Computed values

## OH-terminated m-ZrO$_{2}$($\bar{1}$11) (4.5 bridging OH nm⁻²), surface Zr atom (bonded to 6 O and H; 1.3 Å below the adsorbate-free surface's top heavy atom) beside intact adsorbed SiH2I2, surface coverage 0.75 nm⁻²
r2SCAN ΔSCF on r2SCAN+rVV10 geometries results
remark: its lab check passed, but had no case like this; its calibration, in a metal, may not carry over; at best metastable, as a reacted form is lower; a bond of the surface opens; less sure for a transition metal in a compound
binding energy E$_{b}$ of the zirconium 3d5/2 level with respect to the vacuum level of the surface without adsorbates (calibrated to one measured line): 186.27 eV